First-principles data

Task: estimate the DFT-r2SCAN result for ordered ReS1.5Te0.5 in P3m1, trigonal (remark: doubtful: it includes the strain energy of another functional's geometry).
Answer: formation enthalpy -0.21 eV/atom